Q: What does LDA give for AsK4Na2P (P-6m2, no. 187)?
A: The calculated VBM–CBM gap is 0.38 eV.

Task: estimate the r2SCAN+D4 result for BI3 (P63/m, no. 176) (pressure: 8 GPa).
Answer: calculated VBM–CBM gap 2.05 eV